Within HSE06 (partly with r²SCAN force constants) + T-matrix, Pt on C's site in 3C-SiC [F-43m] (charge +2) (remark: not checked against measurements; the defect's scattering is probably a little low; a weak resonance can come from the cell's size; from a small supercell, whose images affect the defect strongly) is found to have a resonant phonon-scattering frequency of 2.5 THz.